With r²SCAN, we obtain for Sn substituting for Cu at the (101)[010] symmetric tilt grain boundary in θ-CuAl2 (GB solute coverage = 1.08 atoms nm⁻²) (remark: not checked against measurements; a lower structure of the clean boundary exists) a minimum E_seg with respect to an equivalent bulk CuAl2 site (negative if bound) of -0.45 eV.